Computed values

* polar Pca2₁ phase of Hf0.5Zr0.5O2 with 3.12 cat.% Ge, stress-free, one quasi-random Zr16Hf15GeO64 cell: HSE (remark: not checked against measurements) theoretical energy band gap (counting any defect levels) 5.6 eV
* amorphous In-Ga oxide (In:Ga = 2:1), O atom (bonded to 1 In and 2 Ga; to 2 In and 2 Ga without the defect; 2.77 Å from the defect) at an O vacancy holding one H (charge +1; as H on metal; the missing O was bonded to 2 In and 1 Ga; nearest metals In at 2.0 Å, In at 2.1 Å, Ga at 2.8 Å, In at 3.1 Å and Ga at 3.2 Å): LAK on r²SCAN geometries (remark: such values missed their lab check; a learned potential made the glass; includes a lasting rearrangement of the glass; the sign means little, as η is near 1) ¹⁷O NMR quadrupolar coupling parameter C_Q 4.95 MHz
* a regular C-C bond near the interface of SiO2 on the polar faces of 4H-SiC (model 4), 1.1 Å into the 4H-SiC from interface 1, the Si face, (0001), of 4H-SiC against SiO2, total charge 0, reaction: C-C + HCl → C-Cl + H-C: RPBE (remark: one path at one site in one model; the end is hardly a minimum; not checked against measurements) relative energy of the final state (zero: separated neutral site and HCl gas molecule) 6.30 eV
* beta-Si3N4, Si_N center, charge +2, spin 1/2, on the N site with 3 Si at a mean 1.73 Å, about C1 symmetry, nucleus: N with 3 Si at 1.71 to 1.74 Å, 2.97 Å from the atom with the most spin: HSE spin-up minus spin-down p occupation in the atom's PAW sphere 0.048 electrons